First-principles data

According to optB86b-vdW on r2SCAN geometries, dissolved Ti in Ta (Im-3m, No. 229) (remark: the same calculation in r2SCAN missed its lab check on differences between solutes) has an equilibrium Ea for diffusion via vacancies, from the ground-state site of 3.84 eV.
According to DFT-r2SCAN, dissolved Al in W (Im-3m, No. 229) (remark: this method missed its lab check on differences between solutes) has an equilibrium Ea for diffusion via vacancies, from the ground-state site of 5.49 eV.
At the PBEsol on r2SCAN geometries level, dissolved W in Rh (Fm-3m) (remark: the same calculation in r2SCAN missed its lab check on differences between solutes) shows an equilibrium Ea for diffusion via vacancies, from the ground-state site of 4.50 eV.
At the RPBE on r2SCAN geometries level, dissolved Ni in Re (P63/mmc, No. 194) (remark: the same calculation in r2SCAN missed its lab check on differences between solutes) shows an equilibrium Ea for diffusion via vacancies, from the ground-state site of 4.84 eV.
According to RPBE on r2SCAN geometries, dissolved Ru in Zr (P63/mmc, No. 194) (remark: the same calculation in r2SCAN missed its lab check on differences between solutes) has an equilibrium Ea for diffusion via vacancies, from the ground-state site of 2.62 eV.
According to DFT-r2SCAN, dissolved Ag in Ti (P63/mmc) (remark: this method missed its lab check on differences between solutes) has an equilibrium Ea for diffusion via vacancies, from the ground-state site of 2.95 eV.
At the PBEsol on r2SCAN geometries level, dissolved Na in Ir (Fm-3m) (remark: the same calculation in r2SCAN missed its lab check on differences between solutes) shows an equilibrium Ea for diffusion via vacancies, from the ground-state site of 4.46 eV.
According to RPBE on r2SCAN geometries, dissolved Si in Os (P63/mmc, No. 194) (remark: the same calculation in r2SCAN missed its lab check on differences between solutes) has an equilibrium Ea for diffusion via vacancies, from the ground-state site of 4.99 eV.
According to DFT-r2SCAN, dissolved Li in Ru (P63/mmc, No. 194) (remark: this method missed its lab check on differences between solutes) has an equilibrium Ea for diffusion via vacancies, from the ground-state site of 4.56 eV.
According to PBEsol on r2SCAN geometries, dissolved W in Mo (Im-3m, No. 229) (remark: the same calculation in r2SCAN missed its lab check on differences between solutes) has an equilibrium Ea for diffusion via vacancies, from the ground-state site of 4.45 eV.
According to RPBE on r2SCAN geometries, dissolved Ir in Cu (Fm-3m, No. 225) (remark: the same calculation in r2SCAN missed its lab check on differences between solutes) has an equilibrium Ea for diffusion via vacancies, from the ground-state site of 2.32 eV.
According to RPBE on r2SCAN geometries, dissolved Ti in Nb (Im-3m) (remark: the same calculation in r2SCAN missed its lab check on differences between solutes) has an equilibrium Ea for diffusion via vacancies, from the ground-state site of 3.04 eV.
According to PBEsol on r2SCAN geometries, dissolved W in Hf (P63/mmc, No. 194) (remark: the same calculation in r2SCAN missed its lab check on differences between solutes) has an equilibrium Ea for diffusion via vacancies, from the ground-state site of 3.07 eV.